DFT results

compound  symmetry  theory  remark  formation energy from the elements [eV per atom]
In4PbTe3  I4/mcm  TPSS  doubtful: it includes the strain energy of another functional's geometry  -0.25